Calculated properties

Task: estimate the r2SCAN+D3(BJ) result for a nanosheet of ordered Mo$_{0.75}$W$_{0.25}$SSe [#160] (2-layer slab).
Answer: mean distance to the nearest neighbour 2.444 Å, height between the outermost atoms 9.562 Å and mean spacing of the layers 6.342 Å

Task: estimate the r²SCAN result for the (100) facet of Au$_4$NI [#119] (slab thickness = 10.8 Å).
Answer: mean distance to the nearest neighbour 2.193 Å, distance between the film's outermost nuclei 10.07 Å and shortest distance between two atoms 2.017 Å

Q: What does r2SCAN+D3(BJ) give for a nanosheet of tetradymite-type Bi$_2$SeTe$_2$ (1 monolayer)?
A: The mean distance to the nearest neighbour is 3.050 Å, the height between the outermost atoms is 7.243 Å and the lattice constant a is 4.289 Å.

Q: What does GGA-PBE give for the (001) facet of Cu$_2$Ni$_3$Sn$_2$ [#12] (slab thickness = 9.7 Å)?
A: The mean distance to the nearest neighbour is 2.449 Å, the distance between the film's outermost nuclei is 8.088 Å and the shortest distance between two atoms is 2.383 Å.

Q: What does GGA-PBEsol give for the (010) facet of Hf$_2$TiC$_3$ [#65] (slab thickness = 20.3 Å)?
A: The mean distance to the nearest neighbour is 2.213 Å, the distance between the film's outermost nuclei is 18.11 Å and the shortest distance between two atoms is 2.094 Å.

Q: What does GGA-PBE give for the (100) facet of MnVO$_4$ [#31] (slab thickness = 7.2 Å)?
A: The mean distance to the nearest neighbour is 1.767 Å, the distance between the film's outermost nuclei is 8.233 Å and the shortest distance between two atoms is 1.597 Å.

Q: What does rev-vdW-DF2 give for a nanosheet of PtP$_2$SnSe$_6$ [#5] (1 monolayer)?
A: The mean distance to the nearest neighbour is 2.301 Å, the height between the outermost atoms is 3.958 Å, the lattice constant a is 6.619 Å and the lattice constant b is 11.62 Å.

Q: What does GGA-PBEsol give for the (010) facet of ordered Hf$_{1.5}$Ti$_{0.5}$N [#38] (slab thickness = 7.5 Å)?
A: The mean distance to the nearest neighbour is 2.141 Å, the distance between the film's outermost nuclei is 6.509 Å and the shortest distance between two atoms is 2.091 Å.

Task: estimate the GGA-PBEsol result for the (110) surface of LiFe2ZnAs2 [Pmma] (7.7 Å film) (remark: doubtful).
Answer: mean distance to the nearest neighbour 2.363 Å, distance between the film's outermost nuclei 6.987 Å and shortest distance between two atoms 2.208 Å

Q: What does GGA-PBEsol give for the (11-20) facet of alpha-lithium gallium oxide (slab thickness = 4.4 Å)?
A: The mean distance to the nearest neighbour is 1.895 Å, the distance between the film's outermost nuclei is 2.899 Å and the shortest distance between two atoms is 1.809 Å.

Q: What does GGA-PBE give for a film, in (001) orientation, of titanium monoselenide (TiSe) (around 9 angstroms thick, outermost selenium swapped out for sulfur)?
A: The mean distance to the nearest neighbour is 2.509 Å, the height between the outermost atoms is 7.912 Å and the distance from a replaced site to the nearest atom of the rest of the film is 2.484 Å.

Q: What does GGA-PBEsol give for the (010) surface of Ge5S2Te3 [Cm] (4.0 Å film)?
A: The mean distance to the nearest neighbour is 2.531 Å, the distance between the film's outermost nuclei is 2.134 Å and the shortest distance between two atoms is 2.401 Å.

Q: What does PBE+D3(BJ) give for a nanosheet of Hf$_2$PS$_2$Cl [#6] (2-layer slab)?
A: The mean distance to the nearest neighbour is 2.533 Å, the height between the outermost atoms is 8.789 Å and the mean spacing of the layers is 5.783 Å.

Task: estimate the GGA-PBE result for the (11-20) facet of manganese diboride (MnB$_2$) [#191] (slab thickness = 4.5 Å) (remark: not the ground state).
Answer: mean distance to the nearest neighbour 1.877 Å, distance between the film's outermost nuclei 3.057 Å and shortest distance between two atoms 1.685 Å

Q: What does GGA-PBEsol give for the (001) facet of scandium aluminate perovskite (slab thickness = 4.9 Å)?
A: The mean distance to the nearest neighbour is 1.881 Å, the distance between the film's outermost nuclei is 4.021 Å and the shortest distance between two atoms is 1.825 Å.

Q: What does GGA-PBEsol give for a film, in (010) orientation, of TaTiSi$_2$ (around 10 Å in thickness, indices relative to the ordered structure's axes, outermost Ta exchanged for V)?
A: The mean distance to the nearest neighbour is 2.450 Å, the height between the outermost atoms is 9.077 Å and the distance from a replaced site to the nearest atom of the rest of the film is 2.351 Å.